compound  space group  functional  b-axis lattice constant [angstrom]  lattice constant c [angstrom]  lattice angle β [deg]
SrMgF4  P21  PBE  17.081  7.891  104.84
molybdenum(III) sulfide  P2_1/m, monoclinic  r2SCAN  3.214  8.701  102.56